| Compound | Functional | Oxygen coverage [ML] |
|---|---|---|
| adsorbed oxygen on the (0001) face of ruthenium held at a strain of +2% and exposed to 3 L of O2 at T = 350 K | kinetic Monte Carlo on the mean of r2SCAN and BEEF-vdW | 0.28 |
| atomic oxygen on the W(110) surface following a 100 L O2 exposure at 300 K | kinetic Monte Carlo on r2SCAN | 0.77 |